Simulation summary

| compound | symmetry | case | functional | result | measured |
|---|---|---|---|---|---|
| Pd2O(SO4) | I41/a | - | r2SCAN+rVV10 | V/N 12 Å³/atom | - |
| orthorhombic Al2Te2S | Imm2 | - | r2SCAN+rVV10 | formation energy from the elements -0.7 eV per atom | - |
| rhombohedral TiCa4O5 | R-3m | - | r2SCAN+U | V/N 13 Å³/atom | - |
| tetragonal Pt3NiMn4 | I4/mmm | - | r²SCAN | net magnetization 0.0 μ_B/atom | - |
| Hg2GeBi4 | R-3m | - | r2SCAN+rVV10 | formation energy from the elements 0.1 eV per atom | - |
| TlGeSe3 | R-3c | - | r²SCAN | V/N 32 Å³/atom | - |
| MnGeO2(BO3) | P21/c | - | r2SCAN+U | net magnetization 0.0 μ_B/atom | - |
| Sc2InN2 | R3m | no spin | r²SCAN | ρ_calc 5.27 g/cm3; atomisation energy per atom 5.56 eV per atom; total density of states (TDOS) at E_F 0.068 per eV per atom | - |
| orthorhombic Cu3Ru3Ti4 | Pnma | - | r²SCAN | formation energy from the elements -0.5 eV per atom | - |
| tetragonal IrMn2 | I4/mmm | (001) facet | r²SCAN | specific surface energy 1.7 J m-2 | - |
| trigonal PtSb2S4 | P-3m1 | - | r2SCAN+rVV10 | net magnetization 0.0 μ_B/atom | - |
| orthorhombic TiZrO3 | Ibca | - | r2SCAN+U | V/N 12 Å³/atom | - |
| orthorhombic InMg3Sr | Pmma | - | r²SCAN | formation energy from the elements -0.3 eV per atom | - |
| tetragonal MnTe (manganese telluride) | P4/nmm | - | r2SCAN+rVV10 | ρ_calc 5.27 g/cm3; atomisation energy per atom 3.55 eV per atom | MnTe (P63/mmc): cohesive energy 585 kJ/mol (heats of formation); MnTe (hexagonal, P63/mmc): density 6 g/cm³ (298 K) |
| orthorhombic ZrLa2O5 | Pbam | spin polarization neglected | r²SCAN | ρ_calc 6.79 g/cm3; atomisation energy per atom 7.16 eV per atom | - |
| Mg2AsBr | R-3m | - | HSE06 | V/N 23 Å³/atom | - |
| trigonal Ga2HgS2 | P3m1 | - | r2SCAN+rVV10 | ρ_calc 5.78 g/cm3; formation energy with respect to competing phases 251 meV per atom; atomisation energy per atom 2.96 eV per atom | - |
| monoclinic TiMnCaN3 | C2/m | - | r2SCAN+rVV10 | ρ_calc 4.47 g/cm3; formation energy with respect to competing phases -12 meV per atom; atomisation energy per atom 5.53 eV per atom | - |
| trigonal Al4SiC2 | P3 | - | r²SCAN | formation energy from the elements 0.0 eV per atom | - |
| orthorhombic HgCeRbO3 | Pmmn | - | r²SCAN | V/N 19 Å³/atom | - |
| monoclinic Sr3C4Te | C2/m | - | r2SCAN+rVV10 | modulus of rigidity (G) 15 GPa; elastic modulus (E) 40 GPa | - |
| LiCrHB2O6 | C2/c | - | a learned potential, on a structure that the potential relaxed and DFT didn't | MLIP-relaxed volume (no DFT relaxation) 7.08 Å³/atom; E_f (MLIP energy and geometry, not DFT-relaxed) -2.158 eV per atom; ΔE_MLIP vs. competing phases (MLIP-relaxed, not DFT-relaxed) 162 meV per atom | - |
| trigonal W2Fe3CsO11 | P321 | - | r2SCAN+U | energy gain of the lowest magnetic state found (collinear or noncollinear) over the trial's own order 14.2 meV per magnetic atom; noncollinear stabilization energy with the crystal structure held fixed 18.2 meV per magnetic atom; relative spin angle θ for the closest neighbors that are not collinear 120 degrees; noncollinear (NCL) energy gain ΔE vs. the lowest collinear (CL) state 14.2 meV per magnetic atom; E(lowest coplanar or collinear) − E(noncoplanar) 0.0 meV per magnetic atom; stabilisation of the most favourable collinear or non-collinear magnetic structure with respect to FM 213 meV per magnetic atom | - |
| Li3CaCuTe3 | I-4m2 | (112) surface | r2SCAN+rVV10 | specific surface energy 0.5 J m-2 | - |